Simulation summary

rhombohedral Mg2HgI4 (R-3m, rhombohedral) by DFT (r2SCAN) -> theoretical energy band gap 3.30 eV
rhombohedral Ag2Li2SrP2 (R-3m, rhombohedral), with the lattice vectors of Na2Li2SrP2 by hybrid DFT (HSE06) -> theoretical energy band gap 0.65 eV